Computed values

At the HSE06 hybrid DFT level, monoclinic ordered LiTe0.5S1.5 (P2_1/c) (remark: doubtful: it includes the strain energy of another functional's geometry) shows a heat of formation of -0.73 eV atom⁻¹.

At the LAK level, tetragonal Y2Sc12Se15S (P-4m2) shows a mean density of states in a window of roughly ±0.4 eV centred on EF of 0.426 states/eV per atom.

At the DFT (PBEsol) level, Al3GaGe4O14 (P1) shows an electron effective mass m* of 0.36 mₑ.

At the SevenNet-0 (machine-learned potential) level, silicon incorporated on the phosphorus sublattice (SiP) (next to 1 Nb and 5 Ta) in monoclinic ordered Ta0.5Nb0.5P (Pc) (site fraction 1/16) shows a substitution energy of 0.91 eV.

At the optB88-vdW level, the (110) surface of Fe5CoPt4 (Pmmm) (6.5 Å film) (remark: doubtful: it includes the strain energy of another functional's geometry) shows a surface energy γ of 2.17 J m⁻².

At the r2SCAN meta-GGA level, silicon incorporated on the gallium sublattice (SiGa) in tetragonal Cu2InGaTe4 (I-42m) (site fraction 1/4) shows a length of lattice vector a of 6.185 Å, a lattice constant c of 12.07 Å, an average bond length at the dopant site (4 nearest neighbors) of 2.597 Å and an atomic volume change ΔΩ/Ω0 of 0.236 %.

According to DFT (PBEsol), Ga substituting for Al (4-fold site) in Sr2Pt4CuAl3 (P-4m2) (1 in 12) has a mean density of states in a window of roughly ±0.4 eV centred on EF of 0.451 states/eV per atom.

According to DFT (PBEsol), monoclinic CdSiPAs (Cc) has a lowest Γ-point phonon frequency excluding acoustic modes (imaginary reported as negative) of 53.38 cm⁻¹.

According to r2SCAN meta-GGA, the (10-11) surface of Cu3Si2 (R-3m) (6.9 Å film) has a mean density of states in a window of roughly ±0.2 eV centred on EF of 0.318 states/eV per atom.

At the DFT (PBEsol) level, bismuth incorporated on the tellurium sublattice (BiTe) (next to 6 Li and 3 Na) in hexagonal NaLiTe (P-62m) (site fraction 1/9) (remark: doubtful) shows a net spin magnetisation per cell of 0.406 Bohr magnetons and a maximum atom-resolved spin moment of 0.108 Bohr magnetons.

At the r2SCAN meta-GGA level, tetragonal LaGaAl3 (I4mm) shows a heat of formation of -0.47 eV atom⁻¹.

According to HISS, indium incorporated on the silicon sublattice (InSi) (site 3 of 3) in monoclinic Ti3Ta3Si4 (C2) (site fraction 1/12) has a mean density of states in a window of roughly ±0.4 eV centred on EF of 0.280 states/eV per atom.